First-principles data

compound, space group, case, theory, S at carrier concentration 1e+18 cm⁻³ and T = 300 K [μV/K], S at carrier concentration 1e+19 cm⁻³ and T = 300 K [μV/K], S at carrier concentration 1e+20 cm⁻³ and T = 300 K [μV/K], S at carrier concentration 1e+21 cm⁻³ and T = 300 K [μV/K]
Tl₂PbMo₂O₈, No. 166, free carriers (electrons), HSE06 with spin–orbit coupling, -611, -413, -216, -47
MoSeS, No. 164, free carriers (electrons), HSE06 with spin–orbit coupling, -593, -396, -210, -83